a mean-field microkinetic model on rev-vdW-DF2 (worse than guessing on published processes) gives thermal ALD of ScSi on Sc/Si-terminated ScSi(010) (axes c < a < b) from Sc(N(CH3)2)3, then SiH2I2 (doses: 10 Pa for 2 s then 100 Pa for 10 s, with 5 s purges) (remark: this model missed its lab check; the model has no silicide that is richer in Si; growth from the precursor alone may be false; the model has no sink for the precursor's carbon, so any that stays limits growth; some by-products' volatility is assumed; saturation is unsure, as dense layers rebuild the surface; no growth of ScSi, with solid SiC favoured; that may be false, as this functional puts deposition too far uphill) a net Sc atom uptake per ALD cycle at 100 °C of 0.00 atoms/nm² and a net Sc atom uptake per ALD cycle at 200 °C of 0.00 atoms/nm².